DFT results

Task: estimate the r²SCAN+rVV10 result for In4P2AsSb (space group Pmm2).
Answer: calculated smallest valence-to-conduction band gap at the same k-point 0.253 eV

Q: What does DFT (PBE) give for MgZnSSe (space group R3m)?
A: The calculated smallest valence-to-conduction band gap at the same k-point is 1.835 eV.

Q: What does MS2 give for nitratine (NNaO3) (space group R-3c, No. 167) ([11-20] axis strained uniaxially by +1%)?
A: The calculated smallest valence-to-conduction band gap at the same k-point is 3.873 eV.

Q: What does DFT (PBE) give for Pb2TiSnO6 (space group Pmm2) (+1.5% biaxial strain in the (100) plane)?
A: The calculated smallest valence-to-conduction band gap at the same k-point is 1.781 eV.